Calculated properties

1. diamond cubic Si (Fd-3m), C on Si's site next to a vacancy of Si, net spin 1 μB at charge -1 and 0 μB at charge -2: r2SCAN meta-GGA (remark: the spin is unsure; one charge would lose its carrier to a band; such energies were too low in their lab check) vertical photoionization energy (electron release from charge -2) 0.18 eV, vertical emission energy if radiative (hole capture at charge -2) 0.59 eV
2. amorphous In-Ga oxide (In:Ga = 1:1), O atom (bonded to 1 In and 2 Ga; 3.11 Å from the defect) at interstitial H (charge -1; as H on metal; nearest metals In at 1.9 Å, In at 2.3 Å, In at 2.7 Å, In at 3.2 Å and Ga at 3.4 Å): HSE06 on r²SCAN geometries (remark: such values missed their lab check; a learned potential made the glass; usually not the lowest form at this charge) quadrupole coupling C_Q of ¹⁷O 6.60 MHz
3. unpassivated Mo(110) surface, reaction Co(C5H5)(CO)* → Co(C5H5)* + CO* (further dissociation; following CoCp(CO)2 → Co(C5H5)(CO)* + CO*; the grafted Co is bonded to three Mo of the surface), in-plane supercell area 1.12 nm²: RPBE//r²SCAN+rVV10 (remark: not checked against measurements; its electronic state is in doubt) reaction energy 0.10 eV, reaction energy (to the product, at the best site found) 0.12 eV
4. Ruddlesden-Popper Sr2TiO4 with 4 Ba for Sr in 4 formula units, lowest arrangement found, stress-free, space group P4/nmm, the ideal Ruddlesden-Popper cell's axes a ≤ b: DFT-LDA (remark: the same calculation in r2SCAN+rVV10 missed its lab check) soft-mode frequency along a 91 cm-1, soft-mode frequency along b 91 cm-1, soft-mode frequency along c 212 cm-1, soft-mode share of the ionic permittivity along a 0.16, soft-mode share of the ionic permittivity along b 0.16, soft-mode share of the ionic permittivity along c 0.37